Simulation summary

Task: estimate the r²SCAN result for LaAg2Al4 in Cmmm.
Answer: energy of formation -0.24 eV per atom

Q: What does r²SCAN give for ZnPd4Y2Ge3 in P-4m2?
A: The interband ε2 (3 eV) is 7.6 and the interband ε2 (5 eV) is 6.7.

Q: What does r²SCAN give for ZrHfMg in I4mm?
A: The resistivity times mean free path along worst axis is 42.7 ×10⁻¹⁶ Ω m².

Q: What does r²SCAN give for In7Pt2Zr in I4/mmm?
A: The unscreened plasma energy of free electrons is 5.13 eV, the least unscreened plasma energy over polarisations is 3.61 eV, the lowest plasmon is 12.56 eV, the sunlight absorbed by an opaque piece is 39 %, the daylight through a 10 nm film is 16 % and the width of hyperbolic range is 0.00 eV.